First-principles data

Crystal	Method	Calculated band-gap energy [eV]	experimental value
B2 cesium chloride	HSE06@PBE	6.64	band gap = 8.2 eV